We ran r2SCAN on Bi2O2(SO4) [C2/c] (remark: without LO-TO splitting) and found that its highest Γ-point phonon frequency is 1122 1/cm.